First-principles data

Task: estimate the HSE06 ΔSCF on r2SCAN geometries result for a Zn atom (neighbours O at 1.89, 1.91 and 1.93 Å; nearest metal In at 3.22 Å; 3.29 Å from the defect) at interstitial H (charge +1; as a hydroxyl; nearest metals Zn at 2.4 Å, Ga at 2.5 Å, Zn at 2.7 Å, Zn at 3.3 Å and Zn at 3.3 Å) in low-density non-crystalline InGaZnO4 (mass density 4.75 g/cm³) (remark: not checked against measurements; a learned potential made the glass; includes a lasting rearrangement of the glass; without the cell's charged background, about 0.2 eV higher per unit of positive charge).
Answer: XPS chemical shift ΔE_b of the Zn 2p level relative to its mean in the defect-free film 0.33 eV

Task: estimate the r2SCAN ΔSCF result for a Zn atom (neighbours O at 1.87, 1.95 and 2.02 Å; H at 1.64 Å; nearest metal Zn at 2.75 Å; 1.64 Å from the defect) at an O vacancy holding one H (charge +1; as H on metal; the missing O was bonded to 4 Zn; nearest metals Zn at 1.7 Å, Zn at 2.0 Å, Zn at 2.4 Å, Zn at 2.6 Å and Zn at 3.4 Å) in indium zinc oxide (amorphous, 1 In per 3 Zn) (remark: not checked against measurements; a learned potential made the glass; includes a lasting rearrangement of the glass; without the cell's charged background, about 0.2 eV higher per unit of positive charge).
Answer: XPS chemical shift ΔE_b of the Zn 2p level relative to its mean in the defect-free film 0.09 eV